Computed values

the gas-phase dissociative electron attachment e⁻ + C2F5Cl → CF3CFCl + F⁻, parent molecule: chloropentafluoroethane; ωB97M-V//ωB97X-D3(BJ) (remark: not checked against measurements); thermochemical threshold energy at 0 K: 1.65 eV
gas-phase dissociative ionization e⁻ + Mo(MeCp)(CO)2 → Mo(MeCp)(CO) + CO⁺ + 2 e⁻; B2GP-PLYP-D3(BJ)//ωB97X-D3(BJ) (remark: not checked against measurements; a ground state's spin is unsure; spin-contaminated); thermochemical threshold energy at 0 K: 16.24 eV
the gas-phase dissociative ionization e⁻ + SiCl2(PH3) → SiCl2 + PH3⁺ + 2 e⁻; ωB97M-V//ωB97X-D3(BJ) (remark: not checked against measurements); thermochemical threshold energy at 0 K: 10.10 eV
gas-phase ion-pair formation e⁻ + GeCl2(NCMe) → GeCl2⁻ + MeCN⁺ + e⁻, NCMe: acetonitrile; ωB97M-V//ωB97X-D3(BJ) (remark: not checked against measurements); thermochemical threshold energy at 0 K: 10.92 eV